Simulation summary

Calculations on SrMgZnAgSi2 [Cm] with r²SCAN (remark: doubtful: it includes the strain energy of another functional's geometry) yield an energy of mixing from SrMgAg2Si2 and SrMgZn2Si2 in the P-3m1 structure of 13.38 meV/atom.
Calculations on Ag3 Mg2 Si4 Sr2 Zn1 [Cm, #8] with HSE (remark: doubtful: it includes the strain energy of another functional's geometry) yield an energy of mixing from SrMgAg2Si2 and SrMgZn2Si2 in the P-3m1 structure of 3.997 meV/atom.